formula, space group, system, functional, result
orthorhombic PtTi, No. 62, -, DFT-PBEsol, N(E) within ~0.4 eV of EF 0.876 states/eV per atom; total energy with respect to the P213 structure -142.9 meV per atom
orthorhombic CsCrS2, No. 71, antiferromagnetic order between adjacent (100) planes, DFT-PBEsol, N(E) within ~0.4 eV of EF 0.734 states/eV per atom; largest local spin magnetic moment μ_spin 1.080 μ_B; ΔE vs. ferromagnetic start -20.36 meV per Cr atom